- Co4PdAl5 (P4/mmm): PET-OMat-S (machine-learned potential) bulk modulus 169 GPa